{"formula": "reaction Ir(MeCp)(chd)(g) + 12 NH3(g) → Ir(s) + 12 HCN(g) + 39/2 H2(g)", "case": "chd: 1,3-cyclohexadiene", "xc": "ωB97M-V with measured sublimation enthalpies", "remark": "this method missed its lab check", "reaction enthalpy at 298 K [eV]": 21.46}
{"formula": "reaction Ru(acac)3(g) + 57/4 O2(g) → Ru(s) + 9 CO2(g) + 6 CO(g) + 21/2 H2O(g)", "case": "acac: acetylacetonate", "xc": "ωB97M(2) with measured sublimation enthalpies", "remark": "the same calculation in ωB97M-V missed its lab check", "reaction enthalpy at 298 K [eV]": -57.44}
{"formula": "reaction Co(acac)2(g) + 2 SiH3Cl(g) → CoSi2(s) + 3 C2H2(g) + 4 CO(g) + 6 H2(g) + 2 HCl(g)", "case": "acac: acetylacetonate", "xc": "ωB97M(2) with measured sublimation enthalpies and rev-vdW-DF2's formation energy of the solid", "remark": "the same calculation in ωB97M-V missed its lab check", "reaction enthalpy at 298 K [eV]": 10.47}
{"formula": "reaction Mo(N(CH3)2)4(g) + 8/7 HCHO(g) → Mo(s) + 24/7 HN(CH3)2(g) + 4/7 HCN(g) + 8/7 CO(g) + 4/7 CH3(g)", "xc": "CCSD(T) with measured sublimation enthalpies", "reaction enthalpy at 298 K [eV]": -0.38}
{"formula": "reaction Ti(CH3)Cl3(g) + 7/4 Si2H6(g) → TiSi2(s) + 3/2 SiCl2(g) + 19/4 H2(g) + CH4(g)", "xc": "ωB97M(2) with measured sublimation enthalpies and rev-vdW-DF2's formation energy of the solid", "remark": "the same calculation in ωB97M-V missed its lab check", "reaction enthalpy at 298 K [eV]": -0.07}
{"formula": "the reaction TaF5(g) + 13/2 Si2H6(g) → TaSi2(s) + 5/4 SiF4(g) + 39/4 SiH4(g)", "xc": "CCSD(T) with measured sublimation enthalpies and rev-vdW-DF2's formation energy of the solid", "reaction enthalpy at 298 K [eV]": -4.72}
{"formula": "reaction Rh(hfac)(CO)2(g) + 15/2 H2O2(g) → Rh(s) + 2 CF2O(g) + 5 CO2(g) + 7 H2O(g) + 2 HF(g)", "case": "hfac: hexafluoroacetylacetonate", "xc": "ωB97M-V with measured sublimation enthalpies", "remark": "this method missed its lab check", "reaction enthalpy at 298 K [eV]": -26.12}
{"formula": "reaction 2 RuCp2(g) + 3 SiH4(g) → Ru2Si3(s) + 10 C2H2(g) + 6 H2(g)", "xc": "CCSD(T) with measured sublimation enthalpies and rev-vdW-DF2's formation energy of the solid", "reaction enthalpy at 298 K [eV]": 15.32}